Simulation summary

- ZnCdV$_{2}$O$_{7}$ (space group No. 12), ordered, space group C2, 67% unlike pairs: PET-OMAD-S (machine-learned potential) bulk modulus 94 GPa